Compound & Symmetry & System & Method & Ionization potential (IP) [eV] \\
\hline
cubic Y2O3 & Ia-3 & (111) surface, ending in 3 O over 3 O and 3 O, from the bulk band edges & HSE06 hybrid DFT & 6.87 \\